Calculated properties

ωB97M-V/SMD//B3LYP-D4 with 12 explicit outer waters gives the complex formation equilibrium C2H8N2 + [Cu(C2H8N2)2(H2O)]²⁺ ⇌ [Cu(C2H8N2)3]²⁺ + H2O in aqueous medium (ligand, in any protonation state: ethylenediamine) (remark: this method missed its lab check; the method's mean absolute error on like measurements is 2.5 log units; a structure keeps a stray imaginary mode) a log K for binding at 25 °C of 0.9 and a standard Gibbs free energy change for the reaction at 25 °C of -4.9 kJ/mol.
ωB97M-V/SMD//B3LYP-D4 with 12 explicit outer waters gives the complex formation step NH3 + [Rh(NH3)(H2O)5]³⁺ ⇌ [Rh(NH3)2(H2O)4]³⁺ + H2O in aqueous medium (remark: this method missed its lab check; the method's mean absolute error on like measurements is 2.5 log units) a log K for binding at 25 °C of 9.9 and a standard Gibbs free energy change for the reaction at 25 °C of -56.3 kJ/mol.
ωB97M-V/SMD//B3LYP-D4 with no outer waters predicts that the aqueous equilibrium [Y(H2O)8]³⁺ + C2H4O7P2⁴⁻ ⇌ [Y(C2H4O7P2)(H2O)4]⁻ + 4 H2O (ligand, in any protonation state: 1-hydroxyethane-1,1-diphosphonate) (remark: this method missed its lab check; the method's mean absolute error on like measurements is 9.3 log units) has a log K for binding at 25 °C of 34.3 and a standard Gibbs free energy change for the reaction at 25 °C of -196.0 kJ/mol.
r²SCAN-D4/SMD//B3LYP-D4 with 12 explicit outer waters gives the formation of [In(C5H7O2)2(H2O)2]⁺ from [In(C5H7O2)(H2O)4]²⁺ and C5H7O2⁻ with release of 2 H2O in aqueous solution (ligand, in any protonation state: acetylacetonate) (remark: the same calculation in ωB97M-V/SMD missed its lab check; the method's mean absolute error on like measurements is 2.9 log units) a log K for binding at 25 °C of 6.6.
r²SCAN-D4/SMD//B3LYP-D4 with no outer waters gives the aqueous-phase complex formation step [CuBr(H2O)4]⁺ + Br⁻ ⇄ [CuBr2(H2O)3] + H2O (remark: the same calculation in ωB97M-V/SMD missed its lab check; the method's mean absolute error on like measurements is 10.1 log units) a log K for binding at 25 °C of 7.3.
LC-ωPBE-D3(BJ)/SMD//B3LYP-D4 with no outer waters predicts that the aqueous equilibrium [Ru(C2H3O2)(H2O)5]⁺ + C2H3O2⁻ ⇌ [Ru(C2H3O2)2(H2O)4] + H2O (ligand, in any protonation state: acetate) (remark: the same calculation in ωB97M-V/SMD missed its lab check; the method's mean absolute error on like measurements is 10.4 log units) has a log K for binding at 25 °C of 8.0.
ωB97M-V/C-PCM//B3LYP-D4 with no outer waters predicts that [Fe(H2O)6]3+ + C6H12NO4- = [Fe(C6H12NO4)(H2O)2]2+ + 4 H2O (aqueous) (ligand, in any protonation state: bicinate) (remark: the same calculation in ωB97M-V/SMD missed its lab check) has a log K for binding at 25 °C of 33.8.
ωB97M-V/C-PCM//B3LYP-D4 with no outer waters gives the aqueous equilibrium [Ce(H2O)9]⁴⁺ + SO4²⁻ ⇌ [Ce(SO4)(H2O)7]²⁺ + 2 H2O (ligand, in any protonation state: sulfate) (remark: the same calculation in ωB97M-V/SMD missed its lab check) a log K for binding at 25 °C of 37.5.
r²SCAN-D4/SMD//B3LYP-D4 with 12 explicit outer waters gives the binding of NO3⁻ to [Ru(NO3)(H2O)5]⁺ in water to form [Ru(NO3)2(H2O)4] and H2O (ligand, in any protonation state: nitrate) (remark: the same calculation in ωB97M-V/SMD missed its lab check; the method's mean absolute error on like measurements is 2.9 log units) a log K for binding at 25 °C of 2.2.
ωB97M-V/C-PCM//B3LYP-D4 with no outer waters predicts that the binding of H2PO4⁻ to [Mn(H2PO4)(H2O)5]⁺ in water to form [Mn(H2PO4)2(H2O)4] and H2O (ligand, in any protonation state: phosphate) (remark: the same calculation in ωB97M-V/SMD missed its lab check) has a log K for binding at 25 °C of 9.2.
r²SCAN-D4/SMD//B3LYP-D4 with no outer waters gives the aqueous complexation of the [Ce(C2H3O2)2(H2O)6]⁺ cation by the C2H3O2⁻ anion to produce [Ce(C2H3O2)3(H2O)4] + 2 H2O (ligand, in any protonation state: acetate) (remark: the same calculation in ωB97M-V/SMD missed its lab check; the method's mean absolute error on like measurements is 10.1 log units; Ce's f orbital was held fixed, which can move it by several kJ/mol) a log K for binding at 25 °C of 5.6.
LC-ωPBE-D3(BJ)/SMD//B3LYP-D4 with no outer waters gives the substitution of CH2N5⁻ for H2O in aqueous [Ir(H2O)6]³⁺ to form [Ir(CH3N5)(OH)(H2O)4]²⁺ (ligand, in any protonation state: 5-aminotetrazolate) (remark: the same calculation in ωB97M-V/SMD missed its lab check; the method's mean absolute error on like measurements is 10.4 log units) a log K for binding at 25 °C of 23.6.